DFT results

compound	system	functional	remark	thermodynamically stable charge state with the Fermi level at the Si valence band maximum [e]	equilibrium charge state at EF = EC in Si [e]
interstitial H defect in the near-interface region of model 2 of the SiO2/Si(001) stack	1.3 Å into the Si from interface 1, bonded to 2 Si at charge +1, bonded to 1 Si at charge -1	DFT-r2SCAN	one site in one model; shallow levels aren't counted	1	-1